DFT results

fragmentation of gaseous LuF2⁺ to LuF⁺ and a neutral F atom by ωB97M-V//ωB97X-D3(BJ) (remark: not checked against measurements) => dissociation energy D_0 5.98 eV
monoclinic HfO2 (P21/c), vanadium (V, which isn't a vacancy) on Hf's site, net spin 0 μB at charge +1 and 1 μB at charge 0 by DD-r²SCAN => ΔQ (+1/0) 3.30 amu^½ Å, maximum ionic displacement between the +1 and 0 charge states 0.30 Å